DFT results

According to SevenNet-0 (machine-learned potential), ordered Ge0.5Sn0.5Te0.5Se0.5 (space group Cm, no. 8) (remark: doubtful: it relaxed to a cell whose proportions differ from the given one's by over 8%) has a formation energy of -0.26 eV/atom.